Computed values

We ran rev-vdW-DF2 on CdPbBr4 (space group No. 10) and found that its mean distance between the bromine site and the 3 closest atoms is 2.932 angstrom.